Computed values

La2Pd6As3 [P-62m]; r²SCAN; interband ε2 (3 eV): 10; interband ε2 (5 eV): 5.7
La2Zn6Ga3 [P-62m]; r²SCAN; reflectance (450 nm): 57 %; reflectance (550 nm): 59 %; reflectance (633 nm): 58 %; reflectance (650 nm): 57 %
Re3P4 [C2/m]; r²SCAN; elastic constant (C46): 18.8 GPa
Hf2ZrCu4Ge4 [Immm]; r²SCAN; nearest neighbours (Cu–Ge): 2.37 Å; nearest neighbours (Zr–Ge): 2.79 Å; nearest neighbours (Hf–Ge): 2.88 Å
SrCoIrGe2 [I-4m2]; r²SCAN; electrons per atom (filled shells, Co 3d): 8.0; band centre from the Fermi level (filled shells, Co 3d): -1.69 eV; electrons per atom (filled shells, Ir 5d): 8.2; band centre from the Fermi level (filled shells, Ir 5d): -3.31 eV; electrons per atom (filled shells, Ge 4s): 1.5; band centre from the Fermi level (filled shells, Ge 4s): -9.22 eV
Sr2Ir2GaSn3 [Cm]; r²SCAN; states at the Fermi level: 0.47 per eV per atom
C3H8NO5P [P21/c]; r2SCAN+rVV10; mean Bader charge (C): 0.55 e; mean Bader charge (H): 0.35 e; mean Bader charge (P): 3.68 e; mean Bader charge (O): -1.40 e; mean Bader charge (N): -1.14 e
ordered Mg2PtGe0.5Si0.5 [P-6m2]; r²SCAN; mean interband ε2 from 800 to 2500 nm: 12